Formula; Symmetry; Theory; Result
tetragonal GaRhPt2; P4/mmm, #123; r2SCAN; resistivity times mean free path along worst axis 9.57 ×10⁻¹⁶ Ω m²
tetragonal Al3Fe4W; P4/mmm, #123; r2SCAN; resistivity times mean free path along worst axis 27.3 ×10⁻¹⁶ Ω m²
tetragonal RhFeZr2; P4/mmm, #123; r2SCAN; "resistivity times mean free path along worst axis 15.6 ×10⁻¹⁶ Ω m²; spin polarisation of current 54 %"
orthorhombic AuCa2Ge2Si; Fmmm, #69; r2SCAN; resistivity times mean free path along worst axis 102 ×10⁻¹⁶ Ω m²